First-principles data

Formula & System & Functional & Remark & Result \\
\hline
the reaction cyclo[CH2CH2CHCHCH]* → CpH* + H* on Si-terminated Mo5Si3(110) & - & harmonic transition-state theory on RPBE//rev-vdW-DF2 & - & log10 of the forward rate constant in s⁻¹ (200 °C) 6.5; log10 of the forward rate constant in s⁻¹ (300 °C) 7.6; log10 of the forward rate constant in s⁻¹ (400 °C) 8.3; log10 of the backward rate constant in s⁻¹ (300 °C, per site at unit coverages) 5.3 \\
the reaction CF3* → CF2* + F* on Ir(100) & - & harmonic transition-state theory on r2SCAN+rVV10//rev-vdW-DF2 & the same calculation in rev-vdW-DF2 missed its lab check on barriers & log10 of the forward rate constant in s⁻¹ (200 °C) 9.9; log10 of the forward rate constant in s⁻¹ (300 °C) 10.4; log10 of the forward rate constant in s⁻¹ (400 °C) 10.7; log10 of the backward rate constant in s⁻¹ (300 °C, per site at unit coverages) 6.1 \\
surface reaction SiHCl$_3$* → SiHCl$_2$* + Cl* over NiSi(111) (Ni/Si termination) at a Me-amd coverage of 1.9 per nm² & 1.54 nm² cell, Me-amd: N,N'-dimethylacetamidinate & harmonic transition-state theory on r2SCAN+rVV10//rev-vdW-DF2 & the same calculation in rev-vdW-DF2 missed its lab check on clean surfaces' barriers; the layer rearranges into a higher form than its reference, and a lower one may exist; the search may have missed a lower arrangement of the layer; the path may rise further; only an estimate, as no saddle converged & log10 of the forward rate constant in s⁻¹ (200 °C) 3.6; log10 of the forward rate constant in s⁻¹ (300 °C) 5.0; log10 of the forward rate constant in s⁻¹ (400 °C) 6.0; log10 of the backward rate constant in s⁻¹ (300 °C, per site at unit coverages) -3.9; log10 of the reaction probability per collision from the gas (300 °C, if the layer doesn't block it) -5.7 \\
splitting of surface-bound SiF$_2$I$_2$ into surface-bound SiF$_2$I and one iodine adatom on the molybdenum/silicon-terminated (110) face of tetragonal MoSi$_2$ & - & harmonic transition-state theory on RPBE//rev-vdW-DF2 & - & log10 of the forward rate constant in s⁻¹ (200 °C) 12.7; log10 of the forward rate constant in s⁻¹ (300 °C) 12.7; log10 of the forward rate constant in s⁻¹ (400 °C) 12.6; log10 of the backward rate constant in s⁻¹ (300 °C, per site at unit coverages) 2.1; log10 of the reaction probability per collision from the gas (300 °C) 0.0 \\
reaction Mo((CH3)3CNH)((CH3)3CN)N* → Mo((CH3)3CN)N* + (CH3)3CNH* on Mo/N-terminated β-Mo2N(001) & - & harmonic transition-state theory on r2SCAN+rVV10//rev-vdW-DF2 & the same calculation in rev-vdW-DF2 missed its lab check on barriers & log10 of the forward rate constant in s⁻¹ (200 °C) 1.6; log10 of the forward rate constant in s⁻¹ (300 °C) 3.6; log10 of the forward rate constant in s⁻¹ (400 °C) 5.0 \\
step HI* → H* + I* on the Si-terminated NiSi$_2$(111) surface with an I precoverage of 6.9 nm⁻² & supercell area of 1.15 nm² & harmonic transition-state theory on rev-vdW-DF2 & this method missed its lab check on clean surfaces' barriers; an adsorbed state may be short-lived & log10 of the forward rate constant in s⁻¹ (200 °C) 7.3; log10 of the forward rate constant in s⁻¹ (300 °C) 8.2; log10 of the forward rate constant in s⁻¹ (400 °C) 8.8 \\
bond scission in SiHCl$_3$* yielding SiCl$_3$* + H* on Si-terminated TaSi$_2$(10$\bar{1}$2) after adsorption of an additional 11.8 Si atoms nm⁻² & supercell area of 1.53 nm² & harmonic transition-state theory on optB88-vdW//rev-vdW-DF2 & the same calculation in rev-vdW-DF2 missed its lab check on clean surfaces' barriers; may be too fast, as any rise to the separated fragments isn't counted & log10 of the forward rate constant in s⁻¹ (200 °C) 4.0; log10 of the forward rate constant in s⁻¹ (300 °C) 5.3; log10 of the forward rate constant in s⁻¹ (400 °C) 6.3; log10 of the reaction probability per collision from the gas (300 °C) -5.6 \\
HCO* → CO* + H* on Rh(100) & - & harmonic transition-state theory on optB88-vdW//rev-vdW-DF2 & the same calculation in rev-vdW-DF2 missed its lab check on barriers & log10 of the forward rate constant in s⁻¹ (200 °C) 8.7; log10 of the forward rate constant in s⁻¹ (300 °C) 9.6; log10 of the forward rate constant in s⁻¹ (400 °C) 10.2; log10 of the backward rate constant in s⁻¹ (300 °C, per site at unit coverages) 1.6 \\
CH$_2$NH(ads) → CH$_2$N(ads) + H(ads) on RuAl(110) with mixed Al/Ru termination & - & harmonic transition-state theory on RPBE//rev-vdW-DF2 & - & log10 of the forward rate constant in s⁻¹ (200 °C) 7.0; log10 of the forward rate constant in s⁻¹ (300 °C) 8.1; log10 of the forward rate constant in s⁻¹ (400 °C) 8.9; log10 of the backward rate constant in s⁻¹ (300 °C, per site at unit coverages) 2.6; log10 of the reaction probability per collision from the gas (300 °C) -0.8 \\
I transfer to the surface (AlI$_3$* → AlI$_2$* + I*) on the Al-terminated Al$_3$Ti(110) slab with a preadsorbed Cl layer of 10.0 atoms nm⁻² & supercell area of 1.4 nm² & harmonic transition-state theory on r2SCAN+rVV10//rev-vdW-DF2 & the same calculation in rev-vdW-DF2 missed its lab check on clean surfaces' barriers; the surface itself rearranges; the layer has a lower arrangement that the search missed; may include the slab's own magnetism; may include a further rebuilding of the surface; may be too fast, as any rise to the separated fragments isn't counted & log10 of the forward rate constant in s⁻¹ (200 °C) -2.6; log10 of the forward rate constant in s⁻¹ (300 °C) 0.1; log10 of the forward rate constant in s⁻¹ (400 °C) 1.9 \\
boron-assisted abstraction MoO$_2$I$_2$* + B* → MoO$_2$I* + BI* on Mo(110) precovered with 23.2 B per nm² & supercell area of 1.12 nm² & harmonic transition-state theory on optB88-vdW//rev-vdW-DF2 & the same calculation in rev-vdW-DF2 missed its lab check on clean surfaces' barriers; the path may rise further; only an estimate, as no saddle converged; may be too fast, as any rise to the separated fragments isn't counted & log10 of the forward rate constant in s⁻¹ (200 °C, per site at unit coverages) 4.6; log10 of the forward rate constant in s⁻¹ (300 °C, per site at unit coverages) 5.9; log10 of the forward rate constant in s⁻¹ (400 °C, per site at unit coverages) 6.9 \\
the reaction Al(dmap)(CH3)2* → Al(dmap)(CH3)* + CH3* on Al-terminated Ni2Al3(10-11) & dmap: 1-dimethylamino-2-propoxide & harmonic transition-state theory on optB88-vdW//rev-vdW-DF2 & the same calculation in rev-vdW-DF2 missed its lab check on barriers; the saddle has no imaginary mode on a rigid slab & log10 of the forward rate constant in s⁻¹ (200 °C) 7.9; log10 of the forward rate constant in s⁻¹ (300 °C) 8.6; log10 of the forward rate constant in s⁻¹ (400 °C) 9.0; log10 of the backward rate constant in s⁻¹ (300 °C, per site at unit coverages) 1.5; log10 of the reaction probability per collision from the gas (300 °C) 0.0 \\
bond scission in CH$_3$OH* to give CH$_3$* and OH* on Ru(10$\bar{1}$5) with a pre-existing CO adlayer of density 8.9 nm⁻² & supercell area of 1.35 nm² & harmonic transition-state theory on r2SCAN+rVV10//rev-vdW-DF2 & the same calculation in rev-vdW-DF2 missed its lab check on clean surfaces' barriers; the layer rearranges into a higher form than its reference, and a lower one may exist; the search may have missed a lower arrangement of the layer & log10 of the forward rate constant in s⁻¹ (200 °C) -3.5; log10 of the forward rate constant in s⁻¹ (300 °C) -0.5; log10 of the forward rate constant in s⁻¹ (400 °C) 1.6; log10 of the backward rate constant in s⁻¹ (300 °C, per site at unit coverages) -8.3; log10 of the reaction probability per collision from the gas (300 °C, if the layer doesn't block it) -7.8 \\
reaction CoCl2* + Si* → CoCl* + SiCl* on Co/Si-terminated CoSi(100) precovered with 13.7 Si per nm² & supercell area of 1.17 nm² & harmonic transition-state theory on r2SCAN+rVV10//rev-vdW-DF2 & the same calculation in rev-vdW-DF2 missed its lab check on clean surfaces' barriers; it may split as it lands; the surface itself rearranges; the barrier may be too high, as the path starts above the reactants' lowest state; a lower path, on which other bonds change too, may exist; the path may rise further; the barrier may be too low, as DFT didn't follow the whole path; only an estimate, as no saddle converged; the slab's lower magnetic state isn't used & log10 of the forward rate constant in s⁻¹ (200 °C, per site at unit coverages) -2.0; log10 of the forward rate constant in s⁻¹ (300 °C, per site at unit coverages) 0.7; log10 of the forward rate constant in s⁻¹ (400 °C, per site at unit coverages) 2.6 \\
reaction Cu(hfac)2* → Cu(hfac)* + hfac* on Al/Cu-terminated θ-CuAl2(101) & hfac: hexafluoroacetylacetonate & harmonic transition-state theory on optB88-vdW//rev-vdW-DF2 & the same calculation in rev-vdW-DF2 missed its lab check on barriers; a bond is so stretched that an adsorbate may be little more than its pieces; the program warned about an electronic state; it probably has a faster way to split; no saddle was found on the path; further bonds break past the saddle & log10 of the forward rate constant in s⁻¹ (200 °C) 13.0; log10 of the forward rate constant in s⁻¹ (300 °C) 13.1; log10 of the forward rate constant in s⁻¹ (400 °C) 13.1 \\
SiI$_3$N(CH$_3$)$_2$(ads) → SiI$_2$N(CH$_3$)$_2$(ads) + I(ads) on Ti$_5$Si$_3$(0001) with mixed Si/Ti termination & - & harmonic transition-state theory on rev-vdW-DF2 & this method missed its lab check on barriers; the program warned about an electronic state; it probably has a faster way to split; the saddle is mainly another motion than the bond's breaking & log10 of the forward rate constant in s⁻¹ (200 °C) 12.0; log10 of the forward rate constant in s⁻¹ (300 °C) 12.1; log10 of the forward rate constant in s⁻¹ (400 °C) 12.1; log10 of the backward rate constant in s⁻¹ (300 °C, per site at unit coverages) -22.1; log10 of the reaction probability per collision from the gas (300 °C) 0.0 \\